Relaxed structures from a DFT study of interstitial O near the interface of amorphous HfO2 on amorphous InGa3Zn2O8

They can include metastable forms and reference structures, such as a clean host or a free molecule. Learned potentials proposed many of the starting structures, and made any amorphous part.

A periodic cell (Ga30Hf40In10O161Zn20, charge -1, net moment 1 μB), relaxed in r2SCAN:
261
Lattice="11 0 0 0 11 0 0 0 25.96" pbc="T T T"
O 6.342 8.354 0.016
Ga 0.914 4.844 0.184
O 0.653 1.306 0.365
Ga 1.854 9.325 0.544
O 4.547 5.749 0.75
O 4.314 10.984 0.655
O 0.662 7.951 0.778
O 3.505 8.456 0.914
Zn 4.777 1.885 0.984
O 10.292 5.817 0.963
In 9.754 2.444 1.098
O 7.698 9.952 1.363
Zn 7.288 0.853 1.738
O 1.859 5.47 1.699
O 7.207 5.866 1.726
Zn 7.106 7.962 1.804
In 9.794 9.822 1.847
O 1.051 10.327 1.929
Ga 1.414 1.27 2.115
Zn 5.723 4.575 2.061
Ga 4.526 9.769 2.087
O 3.168 2.007 2.179
O 6.218 2.622 2.163
Ga 0.539 6.751 2.273
O 9.077 7.774 2.35
O 0.598 3.003 2.39
In 3.495 6.757 2.446
O 9.363 0.863 2.486
Ga 8.923 5.605 2.534
O 8.918 3.719 2.574
Zn 2.65 3.821 2.7
O 5.252 8.074 2.871
O 5.782 0.057 2.994
O 1.732 7.841 3.167
O 4.256 4.89 3.381
O 3.362 10.158 3.473
Zn 7.557 2.877 3.628
O 10.617 5.785 3.572
Zn 4.068 1.004 3.706
Ga 1.525 9.653 3.727
Ga 0.175 4.051 3.883
O 10.318 9.643 4.002
O 1.193 0.745 4.057
O 8.199 6.042 4.304
In 10.102 0.8 4.508
In 9.078 7.946 4.498
Ga 6.764 10.649 4.475
O 1.91 4.236 4.57
Ga 5.461 7.882 4.717
O 7.118 8.884 4.702
O 8.035 0.973 4.943
O 3.479 6.887 4.883
O 10.243 2.962 5.038
O 6.623 3.554 5.118
Ga 3.471 5.038 5.155
O 3.703 1.972 5.268
Ga 7.226 5.19 5.563
O 1.629 9.322 5.588
O 5.909 6.44 5.725
O 5.877 0.249 5.972
In 1.91 1.272 6.008
Ga 2.757 8.019 6.115
Zn 5.074 2.904 6.18
O 4.572 8.697 6.331
O 9.739 7.911 6.466
O 10.829 0.344 6.554
Zn 0.02 9.33 6.671
Ga 7.472 1.117 6.769
Ga 10.432 3.407 6.807
O 4.084 4.535 6.834
Ga 4.733 10.39 7.095
O 1.06 2.683 7.299
O 7.931 5.192 7.293
O 10.52 5.159 7.287
O 3.026 0.03 7.386
Zn 5.64 7.238 7.415
O 6.322 2.322 7.579
O 9.094 2.318 7.59
Ga 9.105 6.627 7.627
O 2.01 7.455 7.697
O 8.326 10.762 7.786
Ga 9.95 0.62 8.224
O 7.393 7.656 8.224
Zn 0.901 5.905 8.276
O 5.782 10.404 8.587
In 7.681 3.61 8.706
O 0.365 9.856 8.652
Ga 4.189 4.682 8.767
Ga 7.431 9.429 8.85
O 4.52 6.678 8.88
Ga 2.18 10.368 8.894
Zn 1.73 2.691 9.02
O 3.747 2.882 9.113
Zn 5.496 1.501 9.161
O 10.178 6.92 9.214
Ga 2.822 7.415 9.433
O 5.982 4.638 9.556
O 2.339 5.494 9.578
O 3.444 9.199 9.557
O 1.933 0.81 9.96
Ga 10.69 8.731 10.017
O 9.931 1.014 10.058
O 7.171 2.055 10.106
O 8.908 9.359 10.132
In 6.321 6.644 10.167
O 8.813 4.18 10.482
O 6.388 8.83 10.476
O 1.318 7.88 10.582
O 4.824 0.704 10.745
Ga 9.529 5.883 10.686
Ga 4.838 9.886 10.687
O 1.107 3.186 10.754
Ga 8.31 0.916 10.992
In 3.347 2.066 11.139
Zn 0.529 0.505 11.205
O 8.131 6.887 11.183
Ga 1.819 4.865 11.405
Zn 7.248 3.464 11.639
O 3.513 4.092 11.643
O 10.956 5.359 11.677
Ga 7.909 8.817 11.696
O 0.051 9.643 11.822
O 5.146 6.653 11.881
In 10.315 3.121 12.069
O 7.612 10.695 12.175
O 4.46 9.369 12.394
O 8.403 2.067 12.495
Ga 4.762 5.037 12.528
Ga 1.107 8.087 12.483
O 2.058 6.373 12.789
O 2.886 1.055 12.866
O 0.077 1.302 12.922
O 6.064 3.862 13.028
Zn 5.665 8.061 13.19
O 1.235 3.772 13.341
O 10.556 7.462 13.392
O 7.573 8.261 13.398
Zn 10.291 10.435 13.426
Zn 3.389 10.28 13.6
O 9.613 4.247 13.745
Hf 0.171 5.554 13.855
O 2.087 8.67 14.031
Hf 7.36 0.851 14.053
Hf 1.77 2.057 14.152
O 4.204 5.277 14.307
Zn 8.958 7.588 14.579
Hf 3.103 6.944 14.669
O 8.804 10.704 14.693
O 5.679 1.883 14.88
O 4.867 7.904 14.94
Hf 5.341 3.842 15.148
O 0.258 10.537 15.083
O 6.1 10.491 15.187
O 8.481 2.16 15.285
O 1.574 5.726 15.327
O 2.966 10.911 15.385
O 3.133 2.883 15.474
O 7.051 4.942 15.562
O 9.974 5.961 15.579
Hf 8.895 4.165 15.707
O 0.634 1.947 15.817
Hf 9.923 0.849 16.043
O 7.981 7.879 16.214
Hf 1.474 9.449 16.165
Hf 4.682 0.609 16.269
Hf 6.145 8.778 16.364
O 2.619 7.68 16.574
O 10.904 8.104 16.773
O 10.943 4.072 16.954
O 5.285 3.983 17.127
Hf 0.588 6.203 17.054
Hf 1.853 3.012 17.171
O 4.617 9.754 17.368
O 9.975 10.411 17.482
O 5.426 7.216 17.573
O 5.957 1.116 17.735
O 8.411 4.347 17.669
O 9.561 1.882 17.818
Hf 6.771 5.631 17.814
O 3.473 1.794 17.867
Hf 9.002 8.562 17.879
O 2.015 10.157 17.895
O 2.146 4.853 18.001
O 7.256 9.649 17.978
Hf 3.628 8.096 18.389
O 1.04 1.799 18.651
O 8.155 6.848 18.739
Hf 5.235 2.839 18.814
Hf 10.025 3.679 18.837
O 10.719 5.745 18.88
O 1.652 7.537 19.002
Hf 10.249 0.505 19.159
Hf 2.699 0.483 19.349
O 5.986 4.84 19.416
Hf 6.611 0.101 19.461
O 6.991 2.281 19.627
O 10.149 8.347 19.57
O 3.821 6.49 19.683
Hf 1.79 5.643 19.92
O 8.622 10.582 19.932
O 3.392 9.464 19.996
O 4.692 0.98 20.058
O 8.824 4.48 20.247
O 0.829 10.761 20.213
O 0.716 3.924 20.317
O 4.151 3.448 20.435
O 9.829 2.085 20.461
Hf 9.431 6.461 20.452
Hf 0.904 8.748 20.536
O 6.154 9.621 20.84
O 2.363 1.608 21.145
Hf 4.794 5.316 21.156
Hf 7.732 3.073 21.319
O 0.409 6.759 21.285
O 8.126 7.719 21.367
O 7.537 0.738 21.451
Hf 0.555 2.328 21.518
O 2.675 5.575 21.742
Hf 4.443 9.032 21.802
Hf 8.178 9.741 21.894
Hf 4.2 2.018 22.008
O 6.701 4.864 21.955
O 5.331 7.153 22.031
O 10.315 9.497 21.983
O 2.326 8.42 22.084
O 9.168 5.659 22.455
O 4.281 10.95 22.506
O 6.191 2.248 22.585
O 4.245 3.981 22.905
Hf 7.275 6.658 22.897
O 8.754 2.773 23.065
O 0.492 3.481 23.134
Hf 1.676 6.753 23.057
O 0.482 0.935 23.228
O 7.242 8.736 23.507
O 8.801 10.723 23.655
Hf 10.764 10.148 23.8
Hf 9.665 4.4 23.918
O 3.196 1.695 24.019
O 0.365 8.183 23.969
O 4.321 8.912 23.999
O 3.135 6.357 24.414
Hf 7.139 2.217 24.458
O 0.358 5.774 24.519
O 5.827 5.951 24.474
Hf 3.975 10.845 24.535
O 6.12 0.3 24.698
Hf 1.292 2.183 24.655
O 8.536 6.535 24.704
Hf 4.174 4.486 24.778
O 1.955 10.263 24.944
O 8.061 3.929 25.149
Hf 7.545 9.946 25.181
Hf 4.68 7.456 25.336
O 5.439 3.007 25.431
Hf 10.236 7.342 25.406
O 10.717 3.489 25.545
O 2.372 3.811 25.48
O 9.677 9.375 25.614
Zn 7.231 5.523 25.815
O 8.219 1.284 25.949

A periodic cell (Ga30Hf40In10O161Zn20), relaxed in r2SCAN:
261
Lattice="11 0 0 0 11 0 0 0 25.96" pbc="T T T"
O 6.356 8.319 0.02
Ga 0.937 4.841 0.178
O 0.665 1.306 0.37
Ga 1.865 9.318 0.542
O 4.322 10.97 0.645
O 4.562 5.712 0.719
O 0.685 7.932 0.757
O 3.518 8.438 0.898
Zn 4.796 1.867 0.991
O 10.305 5.81 0.959
In 9.775 2.464 1.119
O 7.696 9.95 1.359
O 1.877 5.461 1.691
O 7.213 5.862 1.738
Zn 7.308 0.846 1.761
Zn 7.111 7.953 1.824
In 9.795 9.823 1.849
O 1.048 10.316 1.919
Ga 1.426 1.263 2.12
O 6.246 2.609 2.146
Zn 5.743 4.562 2.084
Ga 4.534 9.761 2.086
O 3.181 2.001 2.174
Ga 0.549 6.74 2.267
O 9.088 7.774 2.342
O 0.609 3.002 2.393
In 3.504 6.749 2.441
O 9.36 0.866 2.482
Ga 8.931 5.601 2.547
O 8.921 3.717 2.588
Zn 2.667 3.812 2.707
O 5.256 8.068 2.865
O 5.782 0.051 2.996
O 1.739 7.837 3.151
O 4.269 4.893 3.375
O 3.36 10.151 3.458
Zn 7.572 2.86 3.647
O 10.628 5.781 3.569
Zn 4.066 0.991 3.714
Ga 1.524 9.646 3.722
Ga 0.191 4.051 3.892
O 1.196 0.739 4.049
O 10.318 9.645 3.995
O 8.21 6.045 4.309
In 10.105 0.798 4.511
In 9.083 7.949 4.499
Ga 6.764 10.648 4.482
O 1.928 4.241 4.565
Ga 5.46 7.881 4.716
O 7.12 8.883 4.689
O 8.034 0.981 4.937
O 3.486 6.893 4.875
O 10.255 2.959 5.04
O 6.612 3.562 5.107
Ga 3.486 5.046 5.158
O 3.703 1.968 5.267
Ga 7.229 5.191 5.563
O 1.63 9.319 5.58
O 5.91 6.44 5.723
O 5.883 0.25 5.978
In 1.91 1.268 6.01
Ga 2.763 8.022 6.113
Zn 5.074 2.9 6.182
O 4.576 8.701 6.329
O 10.833 0.343 6.549
O 9.743 7.914 6.466
Zn 0.029 9.329 6.675
Ga 7.479 1.121 6.773
Ga 10.435 3.407 6.811
O 4.092 4.536 6.835
Ga 4.735 10.391 7.1
O 1.062 2.68 7.301
O 7.931 5.193 7.293
O 10.521 5.16 7.284
O 3.026 0.029 7.387
Zn 5.646 7.239 7.414
O 6.326 2.326 7.58
O 9.096 2.317 7.589
Ga 9.107 6.629 7.624
O 2.012 7.462 7.694
O 8.332 10.763 7.785
Ga 9.957 0.618 8.226
O 7.396 7.659 8.225
Zn 0.903 5.91 8.268
O 5.784 10.408 8.592
In 7.685 3.612 8.708
O 0.364 9.87 8.654
Ga 4.198 4.685 8.767
Ga 7.436 9.432 8.849
O 4.525 6.678 8.879
Ga 2.183 10.373 8.899
Zn 1.735 2.692 9.021
O 3.752 2.887 9.115
Zn 5.502 1.503 9.164
O 10.18 6.927 9.209
Ga 2.826 7.42 9.429
O 5.989 4.639 9.569
O 2.341 5.502 9.575
O 3.449 9.202 9.554
O 1.94 0.813 9.969
Ga 10.69 8.737 10.014
O 9.935 1.023 10.062
O 7.176 2.057 10.109
O 8.912 9.367 10.133
In 6.326 6.651 10.166
O 8.819 4.182 10.486
O 6.395 8.836 10.479
O 1.319 7.896 10.578
Ga 9.531 5.89 10.679
Ga 4.843 9.889 10.68
O 4.833 0.707 10.753
O 1.103 3.193 10.751
Ga 8.314 0.918 10.995
In 3.356 2.07 11.138
Zn 0.529 0.509 11.207
O 8.136 6.893 11.186
Ga 1.819 4.875 11.39
Zn 7.243 3.466 11.637
O 3.508 4.095 11.646
O 10.963 5.377 11.668
Ga 7.914 8.821 11.695
O 0.052 9.656 11.834
O 5.151 6.657 11.883
In 10.311 3.129 12.051
O 7.631 10.698 12.189
O 4.457 9.366 12.387
O 8.403 2.072 12.502
Ga 4.766 5.038 12.517
Ga 1.108 8.1 12.477
O 2.062 6.389 12.784
O 2.89 1.072 12.876
O 0.077 1.309 12.928
O 6.062 3.861 13.033
Zn 5.663 8.066 13.191
O 1.227 3.787 13.336
O 10.559 7.477 13.392
O 7.569 8.269 13.397
Zn 10.29 10.447 13.44
Zn 3.393 10.294 13.579
O 9.602 4.269 13.723
Hf 0.17 5.567 13.839
O 2.087 8.679 14.035
Hf 7.375 0.859 14.054
Hf 1.753 2.076 14.137
O 4.203 5.281 14.297
Zn 8.95 7.587 14.559
Hf 3.107 6.942 14.655
O 8.804 10.713 14.72
O 5.688 1.885 14.877
O 4.869 7.912 14.95
Hf 5.327 3.842 15.14
O 0.239 10.533 15.118
O 6.103 10.493 15.201
O 8.498 2.171 15.296
O 1.58 5.727 15.311
O 2.982 10.891 15.383
O 3.141 2.883 15.467
O 7.033 4.956 15.56
O 9.979 5.972 15.574
Hf 8.879 4.187 15.674
O 0.638 1.942 15.82
Hf 9.919 0.855 16.077
Hf 1.501 9.447 16.129
Hf 4.684 0.617 16.25
O 7.965 7.869 16.201
Hf 6.139 8.779 16.369
O 2.617 7.662 16.575
O 10.908 8.118 16.77
O 10.955 4.077 16.937
Hf 0.607 6.216 17.034
O 5.285 3.987 17.128
Hf 1.857 3.012 17.16
O 4.64 9.767 17.402
O 9.918 10.425 17.544
O 8.421 4.355 17.644
O 5.426 7.217 17.584
O 5.956 1.136 17.724
Hf 6.771 5.626 17.803
Hf 9.021 8.533 17.836
O 3.461 1.789 17.853
O 9.536 1.884 17.856
O 2.034 10.133 17.88
O 2.147 4.857 17.996
O 7.281 9.646 18.019
Hf 3.624 8.102 18.385
O 1.012 1.811 18.648
O 8.157 6.848 18.734
Hf 5.226 2.841 18.81
Hf 10.054 3.693 18.795
O 10.731 5.771 18.86
O 1.65 7.547 19.007
Hf 10.156 0.506 19.222
Hf 2.652 0.477 19.304
Hf 6.558 0.093 19.424
O 5.999 4.82 19.423
O 10.118 8.391 19.574
O 6.968 2.257 19.665
O 3.818 6.486 19.684
Hf 1.799 5.646 19.909
O 4.651 0.971 20.04
O 3.389 9.459 20.003
O 8.49 10.79 20.13
O 8.836 4.522 20.18
O 0.792 10.758 20.178
O 0.708 3.939 20.308
O 4.1 3.448 20.403
Hf 9.446 6.481 20.43
O 9.789 2.139 20.503
Hf 0.9 8.753 20.534
O 6.178 9.67 20.903
O 2.311 1.593 21.139
Hf 4.787 5.298 21.14
Hf 7.787 3.173 21.263
O 0.415 6.761 21.275
O 8.137 7.727 21.381
Hf 0.521 2.368 21.53
O 2.683 5.537 21.749
O 7.173 1.059 21.825
Hf 4.424 9.014 21.81
Hf 8.137 9.697 21.902
Hf 4.1 1.976 21.955
O 6.692 4.83 21.957
O 5.346 7.138 22.008
O 10.303 9.49 21.971
O 2.328 8.407 22.084
O 9.156 5.63 22.417
O 6.244 2.027 22.462
O 4.251 10.935 22.494
O 4.352 3.876 22.885
Hf 7.278 6.633 22.9
O 8.693 2.837 23.083
O 0.468 3.501 23.141
Hf 1.679 6.736 23.054
O 0.452 0.943 23.228
O 7.246 8.684 23.534
O 8.782 10.701 23.633
Hf 10.752 10.14 23.785
O 3.177 1.679 23.995
Hf 9.646 4.438 23.96
O 0.36 8.175 23.957
O 4.332 8.902 23.995
O 3.168 6.327 24.377
Hf 7.208 2.185 24.509
O 0.372 5.777 24.52
O 5.853 5.926 24.457
Hf 3.97 10.838 24.534
O 6.131 0.288 24.689
Hf 1.281 2.176 24.656
O 8.574 6.443 24.686
Hf 4.202 4.453 24.763
O 1.962 10.255 24.937
O 8.089 3.888 25.242
Hf 7.537 9.922 25.191
Hf 4.689 7.434 25.332
O 5.467 2.966 25.4
O 2.39 3.806 25.449
Hf 10.245 7.343 25.412
O 10.732 3.488 25.546
O 9.669 9.363 25.604
Zn 7.229 5.504 25.834
O 8.255 1.252 25.941

A periodic cell (Ga30Hf40In10O161Zn20, charge +2), relaxed in r2SCAN:
261
Lattice="11 0 0 0 11 0 0 0 25.96" pbc="T T T"
O 8.18 1.561 0.096
Ga 0.912 4.928 0.141
O 0.708 1.336 0.354
O 5.87 8.743 0.425
O 4.352 0.061 0.555
Ga 1.712 9.357 0.555
O 4.484 5.721 0.703
O 10.278 5.922 0.713
O 0.156 8.345 0.731
O 3.273 8.42 0.877
Zn 4.826 1.917 1.03
In 9.801 2.494 1.181
O 8.034 9.831 1.243
Zn 7.459 0.724 1.704
O 1.741 5.616 1.656
Zn 7.284 7.908 1.74
O 7.176 5.888 1.852
Ga 4.708 9.663 1.899
In 9.962 9.76 2.017
O 1.108 10.413 1.967
Ga 1.445 1.308 2.128
Zn 5.65 4.628 2.125
O 3.175 2.042 2.153
O 6.101 2.707 2.24
Ga 0.247 6.863 2.188
O 0.604 3.02 2.38
O 9.424 0.842 2.484
O 9.22 7.656 2.549
O 8.835 3.695 2.617
In 3.303 6.813 2.572
Zn 2.643 3.852 2.688
Ga 8.798 5.545 2.802
O 5.965 10.979 2.816
O 5.128 7.973 2.89
O 1.519 7.945 3.041
O 3.502 10.158 3.297
O 4.165 4.949 3.374
O 10.591 5.68 3.485
Zn 4.116 0.989 3.624
Zn 7.469 2.795 3.649
Ga 1.695 9.722 3.726
Ga 0.21 4.026 3.915
O 1.238 0.736 4.071
O 10.208 9.703 4.142
Ga 6.782 10.632 4.423
In 10.112 0.821 4.549
O 8.226 6.037 4.521
O 1.927 4.139 4.589
In 9.053 7.979 4.641
O 7.087 8.852 4.642
Ga 5.446 7.871 4.694
O 8.01 0.996 4.901
O 3.26 6.843 4.878
O 10.26 2.945 5.049
O 6.578 3.549 5.136
O 3.752 1.907 5.215
Ga 3.445 5.023 5.195
O 1.684 9.341 5.562
Ga 7.134 5.166 5.657
O 5.768 6.388 5.698
O 5.876 0.193 5.915
In 1.949 1.315 6.011
Zn 5.05 2.869 6.184
Ga 2.726 7.993 6.165
O 4.549 8.662 6.303
O 10.866 0.369 6.578
O 9.787 7.918 6.553
Zn 0.053 9.368 6.642
Ga 7.442 1.086 6.738
Ga 10.445 3.392 6.822
O 4.055 4.479 6.859
Ga 4.731 10.364 7.065
O 1.098 2.718 7.301
O 10.506 5.146 7.296
O 3.043 0.034 7.379
O 7.883 5.196 7.356
Zn 5.628 7.234 7.403
O 6.307 2.28 7.569
O 9.092 2.307 7.57
Ga 9.118 6.597 7.65
O 2.004 7.419 7.738
O 8.326 10.74 7.735
Ga 9.928 0.617 8.207
O 7.386 7.648 8.188
Zn 0.915 5.854 8.293
O 5.78 10.389 8.561
In 7.684 3.565 8.685
O 0.394 9.819 8.651
Ga 4.199 4.63 8.796
Ga 7.443 9.415 8.815
O 4.541 6.622 8.874
Ga 2.201 10.329 8.871
Zn 1.767 2.635 9.022
Zn 5.462 1.483 9.164
O 3.773 2.828 9.15
O 10.204 6.879 9.234
Ga 2.85 7.366 9.457
O 3.467 9.155 9.521
O 6.001 4.58 9.626
O 2.369 5.436 9.604
O 1.956 0.754 9.964
O 9.912 1 10.036
Ga 10.719 8.674 9.988
O 7.17 2.015 10.081
O 8.94 9.328 10.095
In 6.328 6.618 10.159
O 8.868 4.137 10.451
O 6.416 8.817 10.451
O 1.344 7.828 10.596
Ga 4.848 9.853 10.643
Ga 9.554 5.852 10.691
O 4.858 0.668 10.784
O 1.13 3.119 10.757
Ga 8.309 0.908 11
Zn 0.491 0.422 11.122
In 3.33 1.965 11.19
O 8.143 6.849 11.172
Ga 1.855 4.77 11.409
Zn 7.208 3.454 11.518
Ga 7.942 8.801 11.645
O 3.556 3.989 11.694
O 10.976 5.296 11.696
O 5.069 6.649 11.835
O 0.077 9.583 11.85
In 10.26 3.128 11.997
O 7.699 10.666 12.201
O 4.45 9.304 12.338
O 8.34 2.089 12.496
Ga 4.758 5.028 12.508
Ga 1.141 8.029 12.478
O 10.971 1.276 12.8
O 2.121 6.309 12.809
O 2.817 0.923 12.916
O 6.294 4.144 12.981
Zn 5.671 8.033 13.124
O 1.302 3.705 13.31
O 7.561 8.25 13.339
O 10.597 7.373 13.399
Zn 10.375 10.406 13.442
Zn 3.457 10.206 13.594
O 9.723 4.161 13.843
Hf 0.265 5.482 13.858
Hf 7.428 0.81 14.051
Hf 1.548 1.917 14.067
O 2.097 8.599 14.06
O 4.341 5.211 14.371
Zn 8.935 7.468 14.419
O 5.726 2.028 14.691
Hf 3.199 6.89 14.66
O 8.937 10.675 14.713
O 4.932 7.918 14.925
Hf 5.811 4.013 15.017
O 0.569 10.825 15.031
O 6.121 10.612 15.208
O 8.456 2.131 15.343
O 1.712 5.608 15.333
O 3.01 2.369 15.499
O 3.334 10.535 15.501
O 7.402 5.04 15.643
O 10.148 5.901 15.642
O 0.356 2.246 15.709
Hf 9.211 4.044 15.846
O 8.009 7.903 16.044
Hf 9.955 0.856 16.066
Hf 4.614 0.962 16.078
Hf 1.604 9.463 16.105
Hf 6.201 8.851 16.311
O 2.723 7.63 16.572
O 0.044 8.1 16.664
O 5.467 3.974 17.038
Hf 0.756 6.196 17.009
Hf 1.846 2.952 17.132
O 0.005 4.073 17.122
O 10.199 10.384 17.447
O 5.545 7.187 17.514
O 6.001 1.228 17.56
Hf 9.175 8.532 17.59
O 8.491 4.277 17.815
Hf 6.854 5.585 17.753
O 4.979 9.72 17.833
O 7.53 9.716 17.753
O 9.56 1.835 17.87
O 3.542 1.871 17.889
O 2.209 10.037 17.883
O 2.265 4.792 17.967
Hf 3.747 8.075 18.361
O 1.081 1.685 18.528
O 8.323 6.872 18.541
Hf 5.332 2.819 18.781
Hf 10.08 3.619 18.936
O 10.847 5.742 18.85
O 1.703 7.493 18.961
Hf 6.446 10.916 19.099
Hf 10.168 0.407 19.199
Hf 2.741 0.469 19.289
O 6.163 4.747 19.446
O 10.114 8.51 19.531
O 3.903 6.432 19.61
O 6.969 2.088 19.805
Hf 1.849 5.576 19.839
O 8.412 10.739 19.943
O 4.701 0.894 19.95
O 3.314 9.392 20.056
Hf 9.539 6.552 20.183
O 0.837 10.748 20.197
O 0.815 3.851 20.258
O 4.245 3.419 20.429
Hf 1.058 8.739 20.444
O 9.906 2.045 20.462
O 9.037 4.587 20.524
O 6.186 9.577 20.73
O 2.438 1.56 21.118
Hf 4.791 5.301 21.117
O 0.396 6.787 21.246
Hf 7.625 3.235 21.311
O 8.09 7.406 21.28
Hf 0.632 2.259 21.5
Hf 8.189 9.394 21.467
O 2.717 5.567 21.662
Hf 4.429 9.057 21.799
Hf 4.262 2.034 22.015
O 6.717 4.94 22.013
O 5.271 7.17 21.99
O 10.22 9.503 21.992
O 2.304 8.467 22.112
O 7.973 0.292 22.5
O 4.405 10.96 22.507
O 6.235 2.27 22.591
O 4.276 4.021 22.912
O 8.728 2.899 22.981
Hf 1.703 6.7 23.009
Hf 7.082 6.715 22.961
O 0.554 3.47 23.076
O 0.463 0.955 23.212
O 7.292 8.79 23.299
O 9.039 6.196 23.578
Hf 0.09 10.027 23.69
O 7.837 0.381 23.782
Hf 9.786 4.335 23.916
O 3.209 1.685 23.971
O 0.571 8.124 24.003
O 4.35 8.886 23.99
O 0.423 5.739 24.411
O 3.161 6.358 24.368
Hf 7.149 2.401 24.529
Hf 3.953 10.822 24.511
O 5.9 6.126 24.568
Hf 1.32 2.186 24.655
Hf 4.151 4.498 24.821
O 6.128 0.216 24.859
O 9.583 9.616 24.871
O 1.96 10.264 24.91
O 8.079 4.131 25.087
Hf 10.077 7.331 25.162
Hf 7.519 9.58 25.215
O 5.429 3.04 25.432
O 10.715 3.496 25.525
O 2.362 3.83 25.468
Hf 4.524 7.457 25.456
O 8.1 7.568 25.632
Zn 7.351 5.677 25.908
